When a neutral Pd-on-Sb antisite (5-fold site) in La2Pd4BiSb3 (space group P-4m2) (30-atom cell) is calculated with HSE06, the near-Fermi-level density of states (DOS, window half-width ≈ 0.4 eV) is 0.374 states/eV per atom. We ran HSE06 on Co<sub>7</sub>Hf<sub>4</sub>Ge<sub>3</sub>Si<sub>3</sub> (space group R3m, rhombohedral) and found that its near-Fermi-level density of states (DOS, window half-width ≈ 0.4 eV) is 0.413 states/eV per atom. When CDW phase of 1T-TiSe<sub>2</sub> is calculated with HSE06+D3(BJ) (remark: doubtful: the result may owe much to the strain of another method's geometry), the near-Fermi-level density of states (DOS, window half-width ≈ 0.4 eV) is 0.139 states/eV per atom. When a neutral vacant tellurium site (Va<sub>Te</sub>) (site 2 of 2) in CrTiMn<sub>2</sub>Te<sub>6</sub> (space group R3, rhombohedral) (30-atom cell) is calculated with r²SCAN, the near-Fermi-level density of states (DOS, window half-width ≈ 0.4 eV) is 0.457 states/eV per atom, the spin polarization P close to the Fermi level is 25.96 %, the total spin magnetic moment of the cell is 8.838 μB and the largest local spin magnetic moment μ<sub>spin</sub> is 4.327 μB. We ran GGA-PBEsol on Mn2CoPtNi8 (space group P2/m) and found that its near-Fermi-level density of states (DOS, window half-width ≈ 0.4 eV) is 1.387 states/eV per atom, its spin polarization P close to the Fermi level is -10.03 %, its polycrystalline shear modulus in the Voigt-Reuss-Hill approximation is 100.0 GPa, its aggregate Young's modulus Y (VRH) is 258.6 GPa, its largest local spin magnetic moment μ<sub>spin</sub> is 2.968 μB and its Poisson's ratio (Hill) is 0.293. We ran BEEF-vdW on neutral interstitial hafnium (Hf<sub>i</sub>) in TaHf<sub>3</sub>VS<sub>10</sub> (space group P3m1, trigonal) (45-atom cell) and found that its near-Fermi-level density of states (DOS, window half-width ≈ 0.4 eV) is 0.423 states/eV per atom, its spin polarization P close to the Fermi level is 32.93 % and its largest local spin magnetic moment μ<sub>spin</sub> is 1.320 μB. When AlPt<sub>4</sub>La<sub>2</sub>Si<sub>3</sub> (space group C222, orthorhombic) is calculated with HSE06, the near-Fermi-level density of states (DOS, window half-width ≈ 0.4 eV) is 0.433 states/eV per atom. We ran HISS on Hf substituting for Ta (site 2 of 4) in Ta4WTiC6 (space group P3m1) (1 in 16) and found that its near-Fermi-level density of states (DOS, window half-width ≈ 0.4 eV) is 0.232 states/eV per atom. When Ba2As (space group I4/mmm) is calculated with HISS, the near-Fermi-level density of states (DOS, window half-width ≈ 0.4 eV) is 0.414 states/eV per atom. We ran r²SCAN on a substitutional lithium impurity (Li<sub>Au</sub>) in face-centered cubic Au (1 in 27) (remark: doubtful) and found that its near-Fermi-level density of states (DOS, window half-width ≈ 0.4 eV) is 0.277 states/eV per atom. When a neutral calcium-on-yttrium antisite defect (Ca<sub>Y</sub>) in Pd<sub>6</sub>YCa (space group P-6m2, hexagonal) (48-atom cell) is calculated with HSE12s, the near-Fermi-level density of states (DOS, window half-width ≈ 0.4 eV) is 0.258 states/eV per atom. We ran r²SCAN on the neutral hydrogen interstitial (H<sub>i</sub>) in RuNb<sub>4</sub> (space group P-1, triclinic) (35-atom cell) and found that its near-Fermi-level density of states (DOS, window half-width ≈ 0.4 eV) is 0.709 states/eV per atom. When Pd substituting for Pt in BaPtP2 (space group P2/m) (1 in 8) is calculated with HSE06, the near-Fermi-level density of states (DOS, window half-width ≈ 0.4 eV) is 0.074 states/eV per atom. We ran GGA-PBEsol on PdPt<sub>3</sub>Te<sub>8</sub> (space group C2/m, monoclinic) and found that its near-Fermi-level density of states (DOS, window half-width ≈ 0.4 eV) is 0.404 states/eV per atom. When SnAl<sub>4</sub>Au<sub>3</sub>Y<sub>2</sub> (space group C222, orthorhombic) is calculated with BEEF-vdW, the near-Fermi-level density of states (DOS, window half-width ≈ 0.4 eV) is 0.321 states/eV per atom. When a neutral vacant platinum site (Va<sub>Pt</sub>) (site 2 of 4) in Ga<sub>2</sub>Pt<sub>9</sub>Y (space group P4/mmm, tetragonal) (24-atom cell) is calculated with r²SCAN+SOC, the near-Fermi-level density of states (DOS, window half-width ≈ 0.4 eV) is 0.577 states/eV per atom.